According to HISS, an O vacancy with 2 N in place of 2 O beside it near the interface of amorphous HfO2 on amorphous In2O3 (2.0 Å into the amorphous HfO2 from interface 1) (remark: one site in one model; a metastable level in HSE06; the defect moves or rebonds away from this site; a nearby site is lower; a lower state of another sort isn't counted; includes a wider rearrangement of the stack; an unsure charge correction; the same calculation in HSE06 missed its lab check) has a Fermi level above the amorphous In<sub>2</sub>O<sub>3</sub> VBM at which charge states +6 and +5 have equal formation energy of 2.91 eV.